Compound & Symmetry & Case & Method & Remark & Result \\
\hline
AlCu$_{3}$ & I4/mmm & lattice fixed to that of Co$_{3}$Al & GGA-PBEsol & - & electronic DOS in a window of about ±0.2 eV centered on the Fermi energy 0.251 states/eV per atom; mean carrier speed at the Fermi energy 12.06 10⁵ m/s \\
Ti$_{2}$TaS$_{5}$Se & P3m1 & - & HSE06+D3(BJ) & - & electronic DOS in a window of about ±0.2 eV centered on the Fermi energy 0.218 states/eV per atom \\
Hf$_{2}$Si & I4/mcm & - & SCAN & - & electronic DOS in a window of about ±0.2 eV centered on the Fermi energy 0.378 states/eV per atom \\
Al$_{6}$Ag & C2/m & lattice fixed to that of CuAl$_{6}$ & BEEF-vdW & - & electronic DOS in a window of about ±0.2 eV centered on the Fermi energy 0.395 states/eV per atom \\
Cu$_{2}$MgCa$_{3}$ & P4/mmm & - & GGA-PBEsol & - & electronic DOS in a window of about ±0.2 eV centered on the Fermi energy 0.823 states/eV per atom \\
PtVTi$_{2}$ & P4/mmm & lattice fixed to that of Hf$_{2}$VPt & r2SCAN+SOC & - & electronic DOS in a window of about ±0.2 eV centered on the Fermi energy 1.172 states/eV per atom; mean carrier speed at the Fermi energy 3.031 10⁵ m/s \\
NiPt$_{2}$CoSi$_{2}$ & R3m & - & SCAN+rVV10 & - & electronic DOS in a window of about ±0.2 eV centered on the Fermi energy 0.337 states/eV per atom \\
VPbO$_{2}$H & P4/mmm & - & GGA-PBEsol & not the ground state & electronic DOS in a window of about ±0.2 eV centered on the Fermi energy 0.477 states/eV per atom; spin polarization around the Fermi energy 31.67 %; max. atomic spin moment m$_{s}$ 1.078 μ_B \\
Cu$_{2}$ScMg & Fm$\bar{3}$m & - & OFR2 & - & electronic DOS in a window of about ±0.2 eV centered on the Fermi energy 0.642 states/eV per atom; mean carrier speed at the Fermi energy 5.222 10⁵ m/s \\
NbBS & R$\bar{3}$m & - & r2SCAN+D3(BJ) & - & electronic DOS in a window of about ±0.2 eV centered on the Fermi energy 0.187 states/eV per atom \\
Sn$_{2}$Pd & Fm$\bar{3}$m & - & WC & - & electronic DOS in a window of about ±0.2 eV centered on the Fermi energy 0.400 states/eV per atom; mean carrier speed at the Fermi energy 9.506 10⁵ m/s \\
Al$_{3}$CuTi & P3m1 & - & optB86b-vdW & - & electronic DOS in a window of about ±0.2 eV centered on the Fermi energy 0.603 states/eV per atom \\